First-principles data

wurtzite magnesium telluride [#186], uniaxially strained by -2% along [11-20] by DFT (PBEsol) => lowest q = 0 optical phonon frequency ν_opt (minus sign if imaginary) 34.93 cm⁻¹, mean electronic dielectric constant ε∞ 5.605, direction-averaged n(0) 2.368
cubic zinc peroxide, under biaxial strain of -1.5% in the (001) plane by r2SCAN meta-GGA => volume per atom 9.5 Å^3/atom